Formula & Space group & System & Theory & Result \\
\hline
tetragonal SnNi2Zr2 & #136 & (100) facet, 10.5-Å-thick slab & DFT-PBEsol & density of states within about 0.2 eV of the Fermi level 0.752 states/eV per atom \\
LaYFe2CGe2 & Cm & (010) surface, 4.0 Å film & DFT-r2SCAN & density of states within about 0.2 eV of the Fermi level 0.618 states/eV per atom \\
tetragonal Al2AgMn & #123 & - & OFR2 & density of states within about 0.2 eV of the Fermi level 0.389 states/eV per atom; mean Fermi velocity 5.157 10⁵ m/s; spin polarisation near the Fermi level 18.44 %; largest spin moment on one atom 2.548 μB \\
tetragonal Ti5Se4 & #87 & (110) facet, 13.6-Å-thick slab & HSE03 & density of states within about 0.2 eV of the Fermi level 0.539 states/eV per atom \\